First-principles data

[r2SCAN] wurtzite aluminum nitride (space group P6_3mc, #186), complex formed by a boron substitutional on aluminum and a magnesium substitutional on aluminum, charge state -1, C1 symmetry: d_min(B–N) at the defect = 1.586 Å, total magnetic moment (spin contribution) = 0 Bohr magnetons
[PBEsol at r2SCAN's lattice] alpha-gallium nitride, complex formed by a boron substitutional on gallium and a calcium substitutional on gallium, Cs-symmetric defect, net charge -1 (remark: the structure may be metastable in r2SCAN): d_min(B–N) at the defect = 1.470 Å